Computed values

| formula | space group | case | method | remark | result |
|---|---|---|---|---|---|
| Ta2C (tantalum hemicarbide) | P-3m1, No. 164 | interstitial sodium (Na(i)) diffusion | r²SCAN | - | Bader charge of Na (in the lowest state) 0.59 e; magnetic moment of Na (in the lowest state) 0 μB; relaxation volume (in the lowest state) 16.1 Å³; shortest Na-Ta distance (in the lowest state) 2.38 Å; shortest Na-C distance (in the lowest state) 2.44 Å |
| amorphous SiBCN with 8% H (modelled as Si28B24N54C8H10) | - | reaction B-N + CH3OH → B-OCH3 + H-N of one molecule with one B-N bond, at one 1.46 Å bond picked for a low transition state, with the attacked B bonded to 2 N and 1 C, and the leaving N to 1 B and 2 Si at angles of 109° and 114° to the bond | r2SCAN+rVV10 | this method missed its lab check on reaction energies; the glass is a bond-switching model; this glass's gap and easiest reactions may be those of defects; the attacked bond doesn't fully break | free energy of reaction (each gas at 1 bar, 25 °C) -0.29 eV; free energy of reaction (each gas at 1 bar, 400 °C) 0.39 eV; free energy of reaction (each gas at 1 bar, 900 °C) 1.23 eV |
| Pt(111) slab with a p(2×2) array of O adatoms in threefold fcc positions (¼ monolayer) | - | C atom (in C8H10O2Ru; bonded to 3 C and Ru; one of 2 alike) of the adsorbed product of the step Ru(dmbd)(CO)3 → Ru(dmbd)(CO)2* + CO* (dmbd = 2,3-dimethylbutadiene), at a coverage of 0.94/nm² | PBEsol ΔSCF on r2SCAN+rVV10 geometries | its lab check passed, but had no case like this; the program warned about the relaxation's electronic state; the product may have lower forms | core-level C 1s binding energy (from the Fermi level, calibrated to one measured line) 284.81 eV |
| HF-assisted oxidation by H2O2 in water of the Ge-Si bond in a Ge(SiH3)2(OH)-SiH3 cluster representing SiGe | - | 3 more explicit waters, c(etchant) = 1 mol/L, etchant preassembled, oxidation in multiple steps | B3LYP-D4/C-PCM | this method missed its lab check; ωB97M-V's barriers for Ge and SiGe are far above those from measured etch rates | Gibbs energy rise at 25 °C (between the two points that set ωB97M-V's barrier) 61.9 kJ/mol |
| perovskite-type CaTiO3 with 1 Zn on the Ti sublattice and 1 vacancy on the O sublattice per 8 formula units | - | minimum-energy configuration among those sampled, fully optimized, P1 symmetry, a ≤ b ≤ c in pseudocubic notation, monodomain, clamped-cell response at 0 K | r2SCAN+rVV10 with PBEsol's Born charges and ε∞ | this method missed its lab check; seems to include a switch that may be irreversible; the cell is polar, so this may be a frozen ferroelectric's response; r2SCAN+rVV10 overestimates undoped CaTiO3's permittivity | permittivity between fields of ±1 MV/cm (along c) 119; polarization induced by 1 MV/cm (along c, in the stiffer sense) 7.30 μC/cm²; energy density stored at 1 MV/cm (along c, in the stiffer sense) 3.25 J/cm³; polarization induced by 1 MV/cm (along c, in the softer sense) 13.53 μC/cm²; energy density stored at 1 MV/cm (along c, in the softer sense) 5.52 J/cm³ |
| InAlP2 (P-4m2) with Mg on 12.5% of the In sites (1.4×10²¹ cm⁻³) | - | ordered alloy, periodic array of neutral dopants, at the undoped r2SCAN lattice, no spin-orbit coupling | r²SCAN | not checked against measurements | Fermi level below the valence band edge 0.260 eV; Fermi level below the conduction band edge 2.230 eV |
| Al(CH3)ClI* → AlClI* + CH3* step on Al-terminated D0₂₃ ZrAl3(110) | - | - | r2SCAN+rVV10//rev-vdW-DF2 | the same calculation in rev-vdW-DF2 missed its lab check; the top lies below the separated reactants or products | activation barrier from the adsorbed reactant 0.23 eV; energy of the transition state relative to the gas-phase reactant -1.89 eV |
| SrTiO3 with the perovskite structure | - | unstressed R3c structure, pseudo-cubic axes ordered a ≤ b ≤ c | GGA-PBEsol | the same calculation in r2SCAN+rVV10 missed its lab check; functionals disagree on whether it's polar; the soft mode is very sensitive to the pseudopotentials; the cell is polar, so this may be a frozen ferroelectric's response; its symmetry isn't settled; omits the quantum motion that keeps real SrTiO3 non-polar | soft-mode share of the ionic permittivity along a 0.39; soft-mode share of the ionic permittivity along b 0.39; soft-mode share of the ionic permittivity along c 0.39 |
| bare β-Ga2O3(010) | - | ordered monolayer of C6H6O (R-OH → RO* + H*, R = phenyl, H* on a surface anion), 4.37 molecules per nm², 3 per cell | r2SCAN+rVV10 on rev-vdW-DF2 geometries | this kind of calculation missed its lab check; such changes were mostly too negative | change in work function on coating (the step in the vacuum level, with no band bending) -0.87 eV |
| gallium zinc oxide (amorphous, 5 Ga per 1 Zn) | - | Ga atom (bonded to 4 O; 2.68 Å from the defect) at an O vacancy with two H 2.7 and 4.2 Å away (charge +2; as one H on metal and a hydroxyl; the missing O was bonded to 3 Ga; the metals nearest to the vacant site are Ga at 2.0 Å, Ga at 2.1 Å, Ga at 2.4 Å, Ga at 2.8 Å and Ga at 3.4 Å) | r²SCAN | not checked against measurements; a learned potential made the glass; without the cell's charged background, about 0.2 eV higher per unit of positive charge; with the core hole its sign may differ | initial-state Ga 1s binding-energy shift (relative to its element's mean in the defect-free film) -0.07 eV; initial-state Ga 1s binding-energy shift (relative to the same atom without the defect) 0.17 eV |
| monoclinic hafnium oxide | - | hydrogen–titanium complex (H(i)–Ti(Hf)), μ_tot(q = -2) = 1 μB, μ_tot(q = -3) = 2 μB | r²SCAN | the pair isn't bound at some charges; one charge would lose its carrier to a band; such values missed their lab check | relaxation energy (charge -2, from the geometry of charge -3) 0.81 eV; Huang Rhys factor (charge -2, from the geometry of charge -3) 15; effective phonon energy (charge -2, along the -2/-3 configuration coordinate) 45 meV; effective phonon energy (charge -3, along the -2/-3 configuration coordinate) 39 meV |
| the reaction HfCp(NH)Cl3* → Hf(HCl)CpNCl2* on Hf/N-terminated HfN(100) | - | - | harmonic transition-state theory on rev-vdW-DF2 | this method missed its lab check on barriers; probably too high; no saddle, and the path may rise further | log10 of the forward rate constant in s⁻¹ (200 °C) -17.3; log10 of the forward rate constant in s⁻¹ (300 °C) -11.6; log10 of the forward rate constant in s⁻¹ (400 °C) -7.6 |
| wurtzite gallium nitride | P6_3mc, No. 186 | fluorine–vacancy complex (F(i)–V(Ga)), μ_tot(q = 0) = 2 μB, μ_tot(q = -1) = 1 μB | HSE06 | the same atoms are lower as another defect; the spin is unsure; other motions may carry the capture; the carrier moves to other atoms on the way, and a lower barrier may exist; the carrier changes its orbital on the way; such barriers missed their lab check, and real ones can be far lower | Marcus capture barrier (hole capture at charge -1) 0.47 eV |
| Pd_5/1T-SnS2 (monolayer) | - | - | r2SCAN+rVV10 | this method missed its lab check; reactions weren't searched for, so a lower one may exist | energy of a form that breaks surface bonds, relative to the lowest intact form -1.72 eV |
| am-InGaZnO4 | - | O atom (bonded to 2 In and 2 Zn; 3.47 Å from the defect) at an O vacancy with one H 2.7 Å away (charge -1; as H on metal; the missing O was bonded to 1 In and 3 Zn; the metals nearest to the vacant site are In at 1.4 Å, Zn at 2.2 Å, Zn at 2.4 Å, Zn at 3.0 Å and In at 3.2 Å) | r²SCAN | not checked against measurements; a learned potential made the glass; metals trap two of the electrons, and in HSE06 such forms are almost never as stable as charge +1; includes a lasting rearrangement of the glass; without the cell's charged background, about 0.2 eV higher per unit of positive charge; with the core hole its sign may differ | initial-state O 1s binding-energy shift (relative to its element's mean in the defect-free film) -0.19 eV; initial-state O 1s binding-energy shift (relative to the same atom without the defect) -0.41 eV |
| gallium zinc oxide (amorphous, 1 Ga per 1 Zn) | - | O atom (bonded to 3 Ga; 3.62 Å from the defect) at interstitial H (charge +1; as a hydroxyl; nearest metals Ga at 2.4 Å, Zn at 2.4 Å, Ga at 3.0 Å, Zn at 3.1 Å and Zn at 3.5 Å) | HSE06 on r2SCAN geometries | such values missed their lab check; a learned potential made the glass | quadrupole coupling C_Q of ¹⁷O 4.36 MHz |